Calculated properties

compound	space group	system	theory	remark	result
parallel-plate capacitor of wurtzite-type AlN(0001) with both Pt(111) plates grounded	-	8 cation planes thick, fcc Pt strained to fit the film, abrupt single-domain model, with 1/3 N removed and 1/3 O added for each outermost cation at its top interface, at the bottom electrode	r2SCAN+rVV10	this method missed its lab check; an electrode reconstructed; includes any change in the interface's bonding	change in the electron barrier on polarization switching (pointing away from the electrode minus toward it) -0.03 eV; effective screening length -0.001 Å
C	Fd-3m, no. 227	Be–vacancy pair, lowest-energy configuration for each charge state	DD-r2SCAN	-	lowest principal value of the elastic dipole (positive if it expands the crystal) (charge -2, Fermi level at the valence band top) -12.0 eV; middle principal value of the elastic dipole (positive if it expands the crystal) (charge -2, Fermi level at the valence band top) 14.7 eV; highest principal value of the elastic dipole (positive if it expands the crystal) (charge -2, Fermi level at the valence band top) 14.7 eV
In-Ga-Zn oxide (amorphous, 2:3:1 metal atomic ratio)	-	In atom (bonded to 6 O; 2.76 Å from the defect) at interstitial H (charge +1; as a hydroxyl; nearest metals Ga at 2.5 Å, In at 2.6 Å, In at 2.8 Å, In at 2.8 Å and In at 3.1 Å)	r²SCAN	such values missed their lab check, which had only other elements; a learned potential made the glass	quadrupole coupling C_Q of ¹¹⁵In 155 MHz; field-gradient asymmetry η 0.66
baddeleyite (ZrO₂)	-	Pt at the Zr position, charge +1, spin 1/2, about C1 symmetry, nucleus: Zr with 7 O at 2.04 to 2.34 Å, 2.34 Å from the atom with the most spin	r2SCAN on HSE06 geometries	hardly checked against measurements for such a metal; the isotropic part is numerically unsure by about 3 MHz; the isotropic part lacks core polarization; in a test radical the isotropic part was over 25% off the all-electron value	isotropic ⁹¹Zr hyperfine coupling a 5.05 MHz
hydroxylated α-Al₂O₃(0001) with a bridging OH density of 15.3 nm⁻²	-	band of the bend of OH bonded to two Al (one mode per cell) at the reacting site after the step O-MoCl4* + H2O → O-MoCl3(OH)* + HCl (earlier: MoCl5 binds at O-H and loses Cl as HCl), A_cell = 1.4 nm²	PBEsol	not checked against measurements; the product may have lower forms	infrared intensity (per cell, field normal to the surface) 5.6 km/mol
CoSi₂	Fm-3m, no. 225	Cr hopping between interstitial positions	r²SCAN	not checked against measurements	migration barrier (in all three dimensions) 3.22 eV; solution energy at the highest saddle (against bulk Cr) 2.70 eV
VOCl₃ + AlH(CH₃)₂ → VH(O)Cl₂ + Al(CH₃)₂Cl (gas-phase ligand exchange)	-	-	PBE0-D3(BJ)//ωB97X-D3(BJ)	not checked against measurements	reaction enthalpy at 298 K -36.9 kJ/mol
zinc-blende GaP	F-43m	Mn on Ga's site, charge 0, spin 2, about C3v symmetry, nucleus: Mn with 4 P at 2.40 to 2.42 Å, part of the defect and with the most spin	HSE06	not checked against measurements; rough, as it's sensitive to the k-mesh	quadrupole coupling eQVzz/h of ⁵⁵Mn 41.9 MHz; field-gradient asymmetry η 0.00
AlNi	Pm-3m, no. 221	bound I–vacancy pair, with the vacancy on the Ni site,, I neighboring 8 Al and 6 Ni, vacancy creation included, reference states: I2(g) for added I, elemental nickel for removed Ni	RPBE on rescaled r2SCAN geometries	not checked against measurements	solution energy (without zero-point energy) 6.37 eV; solution energy (with zero-point energy from r2SCAN) 6.39 eV
ferroelectric orthorhombic HfO₂	-	pair made of Si at the Hf position and an O self-interstitial, charge +1, spin 1/2, about C1 symmetry, nucleus: O with 3 Hf at 1.99 to 2.07 Å, 2.38 Å from the atom with the most spin	r2SCAN on HSE06 geometries	the electron may be partly the host's own	quadrupole coupling eQVzz/h of ¹⁷O -1.21 MHz; net spin on the atom (in its Voronoi cell) 0.049 electrons
VN	P-6m2, no. 187	Zn at the N position	optB86b-vdW on r2SCAN geometries	not checked against measurements; a structure wasn't relaxed in its final electronic state	solution energy (against bulk Zn and N2) 9.27 eV
Nb(CH₃)F₄ + Al(CH₃)₃ → Nb(CH₃)₂F₃ + Al(CH₃)₂F (gas-phase ligand exchange)	-	-	ωB97M-V//ωB97X-D3(BJ)	not checked against measurements	reaction enthalpy at 298 K -31.9 kJ/mol; Gibbs energy of reaction at 100 °C and 1 bar -33.9 kJ/mol; Gibbs energy of reaction at 200 °C and 1 bar -35.0 kJ/mol; Gibbs energy of reaction at 300 °C and 1 bar -36.2 kJ/mol; Gibbs energy of reaction at 400 °C and 1 bar -37.4 kJ/mol
amorphous In-Ga-Zn oxide (In:Ga:Zn = 2:1:2)	-	O atom (bonded to 1 In, 1 Ga and 2 Zn; 2.85 Å from the defect) at an O vacancy with one H 3.5 Å away (charge -1; as H on metal; the missing O was bonded to 2 In and 1 Zn; the metals nearest to the vacant site are In at 1.6 Å, Zn at 1.7 Å, Zn at 1.8 Å, In at 3.6 Å and Zn at 4.0 Å)	HSE06 on r2SCAN geometries	such values missed their lab check; a learned potential made the glass; metals trap two of the electrons, and in HSE06 such forms are almost never as stable as charge +1	quadrupole coupling C_Q of ¹⁷O 1.78 MHz
4H-SiC	-	pair made of antisite C on the Si sublattice and vanadium at the Si position, 4H polytype, charge 0, spin 1/2, on the quasi-cubic site of Si and the quasi-cubic site of Si, about C1 symmetry, nucleus: C with 4 C at 1.62 to 1.67 Å, part of the defect, 3.07 Å from the atom with the most spin	r2SCAN on HSE06 geometries	-	net spin on the atom (in its Voronoi cell) 0.019 electrons
SiOₓ glass (x = 1.75, simulated as Si₄₀O₇₀)	-	reaction Si-Si + NH3 → Si-NH2 + H-Si of one molecule with one Si-Si bond, one bond (d = 2.3 Å) picked for its low-lying product, attacked Si with 3 O and 1 Si neighbours, leaving Si with 3 O and 1 Si neighbours at 110°, 110°, 111° to the bond	r2SCAN on r2SCAN+rVV10 geometries	the same calculation in r2SCAN+rVV10 missed its lab check on reaction energies; the glass is a bond-switching model	reaction energy (from the free gas and the empty glass, negative if favourable) -0.71 eV
bare (110)-oriented GaSb substrate	-	etch step *GaF + HF(g) → *GaF-F + H (on 1 Sb), where F is shared with Ga (HF splitting its H-F bond; once the site has reacted with 1 HF), 1.58 nm² slab model	r2SCAN+rVV10	-	length of the new Ga-F bond in the product 2.01 Å
polar Pca2₁ Hf₀.₇₅Zr₀.₂₅O₂ containing Sr on 3.12% of cation sites together with compensating O-site vacancies on 1.56% of O sites	-	fully relaxed at zero stress, one Hf₂₃Zr₈SrO₆₃ special quasirandom structure, uniform switching path that exchanges the polar and spacer layers	r2SCAN+rVV10	not checked against measurements	energy of the reversed state relative to the start, with the dopants left in place 21.8 meV per formula unit; spontaneous polarization (half the charge switched along c) 49.0 μC/cm²
amorphous In-Zn-O with In:Zn = 5:1	-	In atom (bonded to 5 O; 2.47 Å from the defect) at interstitial H (charge -1; as H on metal; nearest metals In at 1.7 Å, In at 2.5 Å, In at 3.1 Å, In at 3.3 Å and In at 3.4 Å)	r²SCAN	such values missed their lab check, which had only other elements; a learned potential made the glass; usually not the lowest form at this charge; includes a lasting rearrangement of the glass	quadrupole coupling C_Q of ¹¹⁵In -198 MHz; field-gradient asymmetry η 0.46
gaseous InCl(NH2)	-	name: amidochloroindium	binary-encounter-Bethe (BEB) theory on G0W0 levels//ωB97X-D3(BJ)	not checked against measurements	electron energy at the peak of the ionization cross section 72 eV
AlSb	F-43m, no. 216	Sb vacancy at the Al-core 30° Shockley partial, Burgers vector 1/6⟨112⟩, line along ⟨110⟩, glide plane (111), core structure: glide set, with its core atoms paired along the line, one defect per 17.5 Å of line	HSE06 on r2SCAN geometries	the same calculation in r2SCAN missed its lab check in Si; includes the potential of a charged line, which depends on the cell	binding energy to the dislocation (positive if they attract, charge -1) 1.02 eV; binding energy to the dislocation (positive if they attract, charge +1) 1.03 eV
gas-phase ion-pair formation e⁻ + CoH(iPr-amd) → Co(iPr-amd)⁺ + H⁻ + e⁻	-	iPr-amd: N,N'-diisopropylacetamidinato	ωB97M-V//ωB97X-D3(BJ)	not checked against measurements	thermochemical threshold energy at 0 K 8.18 eV
boundary diffusion of Cr in hcp Ru along the (10-12)[1-210] symmetric tilt boundary	-	-	RPBE	the same calculation in r2SCAN missed its lab check; may depend on the cell's width	activation energy in the easiest direction minus the bulk's -1.09 eV; activation energy in the easiest direction minus the bulk's, plus the segregation energy -1.54 eV
HO₂⁻ oxidation of the silicon–hydrogen bond of SiH₂(OH)-H in aqueous medium	-	explicit solvation by 3 extra waters, 1 molar etchant, oxidation in more than one elementary step	PBE0-D3(BJ)/SMD//B3LYP-D4	this method missed its lab check	Gibbs energy barrier at 25 °C (largest rise from the reactants or any minimum reached first) 52.3 kJ/mol; log10 of the Eyring rate per bond in s⁻¹ (25 °C, 1 mol/L of etchant) 3.6
3-layer stack of α-In2Se3 (fourfold side down) in AbBcA CaAbC BcCaB stacking	-	sites labeled bottom to top, uppercase for anions and lowercase for cations	optB86b-vdW	not checked against measurements; rough, as the gap is nearly or fully closed	electrostatic potential step (vacuum above minus below) -2346.9 mV; out-of-plane 2D polarization (positive upward) -20.78 pC/m
amorphous InGaZnO₄ with 6.9 OH/nm²	-	band of the symmetric C-H stretch of CH3 bonded to C (one mode per cell) at the reacting site after the step O-H* + ZnEt2 → O-ZnEt* + C2H6, A_cell = 1.2 nm²	PBEsol	one small patch, and a learned potential made the glass; the product may have lower forms	mean length of the stretching bonds 1.106 Å
bare Cu(100)	-	ordered monolayer of the alcohol C8H18O (R-OH → RO* + ½ H2, R = octyl), 3.94 molecules per nm², 1 per cell	optB88-vdW on rev-vdW-DF2 geometries	this kind of calculation missed its lab check; such changes were mostly too negative; noisy by about 0.05 eV	change in work function on coating -1.47 eV
the aqueous cleavage of the Si-N bond of SiF3-NHCH3 (a cluster model of SiCN) by H3PO4	-	3 further explicit waters, etchant at 1 mol/L, associative path	LC-ωPBE-D3(BJ)/SMD//B3LYP-D4	this method missed its lab check; ωB97M-V's Si-N barriers are far below those from measured etch rates	Gibbs energy barrier at 25 °C (largest rise from the reactants or any minimum reached first) 68.7 kJ/mol; log10 of the Eyring rate per bond in s⁻¹ (25 °C, 1 mol/L of etchant) 0.8
polar orthorhombic (Pca21) Hf0.75Zr0.25O2 with La on 6.25% of the cation sites and compensating vacancies on 1.56% of the O sites	-	stress-free, one quasi-random Hf23Zr7La2O63 cell, uniform polarization reversal with oxygen crossing the cation planes, through Pbcm	PBEsol	the same calculation in r2SCAN+rVV10 missed its lab check; real films switch at far lower fields	intrinsic coercive field from the path's steepest slope (forward) 17.8 MV/cm; intrinsic coercive field from the path's steepest slope (backward) 17.2 MV/cm
Ti₃SiC₂	P6₃/mmc, no. 194	In at the C position	PBEsol on r2SCAN geometries	not checked against measurements	solution energy (against bulk In and diamond) 7.41 eV
reaction N2* → 2 N* on Al/Cu-terminated θ-CuAl2(101)	-	-	r2SCAN+rVV10//rev-vdW-DF2	the same calculation in rev-vdW-DF2 missed its lab check	activation barrier from the adsorbed reactant 0.54 eV; energy of the transition state relative to the gas-phase reactant 0.45 eV
HfSiO4	I41/amd	Ti on Hf's site next to Y on Hf's site, charge 0, spin 1/2, about C1 symmetry, nucleus: O with 1 Si at 1.67 Å, 1 Ti at 2.18 Å and 1 Y at 2.33 Å, with the most spin	HSE06	-	net p spin on the atom (in its PAW sphere) 0.436 electrons
NiSi	Pnma	interstitial Ni	r²SCAN	not checked against measurements; the path runs obliquely to this direction	migration volume (along a) 0.2 Å³; Vineyard attempt frequency (along a) 52 THz; magnitude of the saddle's imaginary frequency (along a) 2.8 THz